Computed values

At the B3LYP-D4/C-PCM level, the intermediate for Al-P bond breaking in wet etching of AlP by aqueous OH⁻ (cluster model Al(OH)2(H2O)-PH2) (3 further explicit waters, etchant at 1 mol/L, hydrolysis; at this point: with the bond broken and no new group other than water on the metal) shows a distance between the central Al and the leaving P of 4.132 Å.
According to ωB97X-D3(BJ), the gas-phase protolysis Al(CH3CH(CH3)O)(CH3)2 + PH3 → Al(CH3CH(CH3)O)(CH3)(PH2) + CH4 has an Al-P bond length in the first product (bond formed by the reaction) of 2.32 Å, a BO_Mayer(Al–P) of the new bond in product 1 of 1.07, a charge on Al in the first product from Hirshfeld population analysis of 0.54 e, a H-C distance (new bond, second product) of 1.10 Å and a second-product Mayer bond order for the newly created H–C bond of 1.00.